Computed values

| Compound | Space group | Functional | Theoretical smallest direct gap [eV] |
|---|---|---|---|
| Al₅P₂AsSb₂ | #119 | r²SCAN | 1.132 |